Calculated properties

crystal; space group; case; method; result; lab value
LaAuO2; R-3m; at 8 GPa; DFT (r2SCAN); "lattice parameter a 3.779 Å; unit-cell parameter c 17.61 Å; calculated density 8.416 g/cm^3; mean nearest-neighbour distance 2.076 Å; shortest La–X distance (X in the first shell) 2.384 Å; d_max from La to its first coordination shell 2.384 Å"; -
CdSn2As2; R-3m; -; DFT (r2SCAN); "lattice parameter a 4.063 Å; unit-cell parameter c 25.89 Å; calculated density 6.727 g/cm^3; mean nearest-neighbour distance 2.791 Å; shortest Sn–X distance (X in the first shell) 2.760 Å; d_max from Sn to its first coordination shell 2.760 Å"; -
RaSrBr₄; R3̄m, #166; +1% isotropic strain within the (0001) plane; DFT (r2SCAN); "lattice parameter a 5.489 Å; unit-cell parameter c 26.07 Å; calculated density 4.638 g/cm^3; mean nearest-neighbour distance 3.238 Å; shortest Br–X distance (X in the first shell) 3.144 Å; d_max from Br to its first coordination shell 3.865 Å"; -
ordered Cd₀.₂Zn₀.₈Se₀.₄Te₀.₆; R3m, #160; -; hybrid DFT (HSE06); "lattice parameter a 4.273 Å; unit-cell parameter c 52.69 Å; calculated density 5.469 g/cm^3; mean nearest-neighbour distance 2.576 Å; shortest Te–X distance (X in the first shell) 2.638 Å; d_max from Te to its first coordination shell 2.806 Å"; -
Ta₂O₅; C2/m, #12; -; DFT (r2SCAN); "lattice parameter a 8.447 Å; unit cell dimension b 6.764 Å; unit-cell parameter c 5.603 Å; mean nearest-neighbour distance 1.867 Å; angle between the a and c axes of the conventional cell 130.0 degrees"; -
In3GaN4; I-42m; +1% biaxial strain in the (001) plane; DFT (r2SCAN); "lattice parameter a 4.932 Å; unit-cell parameter c 9.592 Å; calculated density 6.693 g/cm^3; mean nearest-neighbour distance 2.046 Å; shortest In–X distance (X in the first shell) 2.162 Å; d_max from In to its first coordination shell 2.181 Å"; -
LaAgCdAs₂; P3m1, #156; -; DFT (r2SCAN); "lattice parameter a 4.429 Å; unit-cell parameter c 7.157 Å; calculated density 6.953 g/cm^3; mean nearest-neighbour distance 2.777 Å"; -
LiScPb2O6; R3; +0.8% uniaxial strain along [11-20]; DFT (r2SCAN); "lattice parameter a 5.461 Å; unit-cell parameter c 14.55 Å; calculated density 7.415 g/cm^3; mean nearest-neighbour distance 2.088 Å; shortest Li–X distance (X in the first shell) 2.088 Å; d_max from Li to its first coordination shell 2.377 Å"; -
PtS₂; Fd3̄m, #227; -; DFT (r2SCAN); "lattice parameter a 10.00 Å; calculated density 6.887 g/cm^3; mean nearest-neighbour distance 2.391 Å"; PtS2 (P-3m1): density = 7.66 g/cm³ (298 K)
IrRhPt₁₀; I4/mmm, #139; +1.5% isotropic strain within the (001) plane; DFT (r2SCAN); "lattice parameter a 3.975 Å; unit-cell parameter c 23.11 Å; calculated density 20.42 g/cm^3; mean nearest-neighbour distance 2.755 Å; shortest Rh–X distance (X in the first shell) 2.718 Å; d_max from Rh to its first coordination shell 2.811 Å"; -
NbCo4Al; F-43m; -; DFT (r2SCAN); "lattice parameter a 6.580 Å; calculated density 8.289 g/cm^3; mean nearest-neighbour distance 2.445 Å; shortest Co–X distance (X in the first shell) 2.303 Å; d_max from Co to its first coordination shell 2.350 Å"; -
zinc-blende InSb; F4̄3m, #216; -; DFT (r2SCAN); "lattice parameter a 6.558 Å; calculated density 5.572 g/cm^3; mean nearest-neighbour distance 2.840 Å; average distance between Sb and its 4 nearest neighbours 2.840 Å"; a = 6.46 Å, density = 5.774 g/cm³ (zincblende, 300 K)